DFT results

scandium aluminate (space group R32), +2% uniaxial strain along [0001] by r2SCAN0 -> theoretical band gap 7.6 eV
mercury sulfide (space group P6₃mc) by B3PW91 -> theoretical band gap 0.0 eV [experiment: HgS (α (trigonal)): band gap 2.0 eV]
W₃MoTe₈ (space group Pm), +1.5% uniaxial strain along [001] by DFT (PBE) -> theoretical band gap 0.0 eV
Ta₃As₅ (space group Pmmm), at 4 GPa by r2SCAN meta-GGA -> theoretical band gap 0.0 eV
iron palladium (space group P6₃/mmc) by DFT (PBE) -> theoretical band gap 0.0 eV
cubic Rb₃Bi (space group Fm3̄m) by HSE06+D3(BJ) -> theoretical band gap 0.6 eV
sodium hexafluoroarsenate (space group R3̄) by r2SCAN meta-GGA -> theoretical band gap 6.2 eV
Ge₂Si (space group P3m1) by DFT (PBE) (remark: doubtful: the gap is so narrow that the bands may be crossed or inverted) -> theoretical band gap 0.0 eV